{"formula": "a-InGaZnO (In:Ga:Zn = 2:2:1)", "case": "O atom (bonded to 3 Ga; 3.83 Å from the defect) at interstitial H (charge -1; as a hydroxyl; nearest metals Zn at 2.3 Å, Ga at 2.4 Å, Ga at 2.4 Å, In at 2.8 Å and In at 2.9 Å)", "xc": "r²SCAN", "remark": "not checked against measurements; a learned potential made the glass; it may ionize in a larger cell; metals trap two of the electrons, and in HSE06 such forms are almost never as stable as charge +1; without the cell's charged background, about 0.2 eV higher per unit of positive charge; with the core hole its sign may differ", "initial-state O 1s binding-energy shift (relative to its element's mean in the defect-free film) [eV]": 0.25, "initial-state O 1s binding-energy shift (relative to the same atom without the defect) [eV]": -0.26}
{"formula": "gas-phase reaction Si(CH3)3(NHSi(CH3)3) + SiF(OSiH3)3 → SiF(CH3)3 + Si(CH3)3(NHSi(OSiH3)3)", "case": "second reactant: a molecular model of a fluoride; surface modeled: silica", "xc": "ωB97X-D3(BJ)", "reaction entropy at 298 K and 1 bar [J/(mol K)]": -8.2, "zero-point contribution to the reaction enthalpy [kJ/mol]": -0.2}
{"formula": "α-quartz SiO₂", "case": "Ge-B pair (GeSi–BSi), charge 0, spin 1/2, about C1 symmetry, nucleus: Si with 4 O at 1.61 to 1.62 Å, 3.92 Å from the atom with the most spin", "xc": "HSE06", "remark": "the isotropic part lacks core polarization", "principal ²⁹Si hyperfine value (smallest in size) [MHz]": 0.06, "principal ²⁹Si hyperfine value (middle in size) [MHz]": 0.77, "principal ²⁹Si hyperfine value (largest in size) [MHz]": 0.83}
{"formula": "gaseous Al(iPr)3⁺", "case": "doublet, cation of: triisopropylaluminium", "xc": "ωB97X-D3(BJ)", "shortest Al-C distance (center to ligand) [Å]": 1.937, "longest Al-C distance (center to ligand) [Å]": 2.199, "smallest C-Al-C angle [degrees]": 109, "largest C-Al-C angle [degrees]": 140}